DFT results

Pb2ZrTiO6 (Pmm2), +2% biaxial strain in the (010) plane by PBE => lattice constant a 4.102 Å, lattice constant b 7.865 Å, lattice constant c 4.557 Å, density 7.335 g/cm³, mean distance to the nearest neighbour 2.036 Å, shortest distance from Pb to its first shell of neighbours 2.460 Å
LaMn2PbO6 (R32) by PBE+U => lattice constant a 5.594 Å, lattice constant c 13.48 Å
Zn4SSe2Te (Cm) by r²SCAN => lattice constant a 13.37 Å, lattice constant b 4.043 Å, lattice constant c 6.988 Å, density 5.173 g/cm³, mean distance to the nearest neighbour 2.420 Å, β of the conventional cell 100.2 °
CuCrSnS4 (Imma) by PBEsol => lattice constant a 6.998 Å, lattice constant b 7.245 Å, lattice constant c 10.11 Å, density 4.696 g/cm³, mean distance to the nearest neighbour 2.331 Å, shortest distance from Cr to its first shell of neighbours 2.366 Å; vs observed: CuCrSnS4 (cubic, Fd-3m): density 4.587 g/cm³ (calculated from lattice parameter)
Mn2CuAuIn8 (P422) by PBE => lattice constant a 6.748 Å, lattice constant c 5.595 Å, density 8.402 g/cm³, mean distance to the nearest neighbour 2.817 Å
In2GaP3 (Imm2) by PBEsol => lattice constant a 4.042 Å, lattice constant b 12.15 Å, lattice constant c 5.743 Å, density 4.619 g/cm³, mean distance to the nearest neighbour 2.420 Å, shortest distance from In to its first shell of neighbours 2.528 Å
BaSrTi2O6 (P4mm), -1.6% biaxial strain in the (001) plane by PBE => lattice constant a 5.521 Å, lattice constant c 4.208 Å, density 5.396 g/cm³, mean distance to the nearest neighbour 2.056 Å, shortest distance from O to its first shell of neighbours 1.818 Å, longest distance from O to its first shell of neighbours 1.966 Å
ordered NiGe0.5Si0.5 (Pmm2) by PBE => lattice constant a 3.199 Å, lattice constant b 3.274 Å, lattice constant c 4.801 Å, density 7.203 g/cm³, mean distance to the nearest neighbour 2.367 Å
Ti3TaSi4 (Pmmm), -3.6% uniaxial strain along [001] by PBEsol => lattice constant a 3.617 Å, lattice constant b 4.384 Å, lattice constant c 7.283 Å, density 6.282 g/cm³, mean distance to the nearest neighbour 2.558 Å, shortest distance from Ta to its first shell of neighbours 2.595 Å
W2MoSi6 (C222), -0.8% biaxial strain in the (100) plane by r²SCAN => lattice constant a 4.600 Å, lattice constant b 7.877 Å, lattice constant c 6.547 Å, density 8.850 g/cm³, mean distance to the nearest neighbour 2.543 Å, shortest distance from Mo to its first shell of neighbours 2.554 Å
CaPbTi2O6 (Pmm2) by PBEsol => lattice constant a 3.744 Å, lattice constant b 7.571 Å, density 5.756 g/cm³, mean distance to the nearest neighbour 1.959 Å
ScNi4Ga8 (I4/mmm) by PBE => lattice constant a 8.506 Å, lattice constant c 5.142 Å
ordered TiSi0.5Ge0.5 (Pmma), +1% biaxial strain in the (010) plane by r²SCAN => lattice constant a 6.441 Å, lattice constant b 3.521 Å, lattice constant c 6.228 Å, density 4.619 g/cm³, mean distance to the nearest neighbour 2.608 Å, shortest distance from Ge to its first shell of neighbours 2.608 Å
vacancy-ordered double perovskite Rb2TeCl6 (Fm-3m) by PBE => lattice constant a 10.54 Å, density 2.897 g/cm³, mean distance to the nearest neighbour 2.823 Å, shortest distance from Te to its first shell of neighbours 2.565 Å, longest distance from Te to its first shell of neighbours 2.565 Å; vs observed: a = 10.257 Å (K2PtCl6 type, 298 K, X-ray powder diffraction), density 3.146 g/cm³
NiAg2Cu4 (I4mm), -4.5% biaxial strain in the (001) plane by PBEsol => lattice constant a 2.637 Å, lattice constant c 25.24 Å, density 10.00 g/cm³, mean distance to the nearest neighbour 2.511 Å, shortest distance from Ni to its first shell of neighbours 2.443 Å, longest distance from Ni to its first shell of neighbours 2.444 Å
Gd3RuAu5 (R-3) by PBE+U => lattice constant a 8.532 Å, lattice constant c 18.56 Å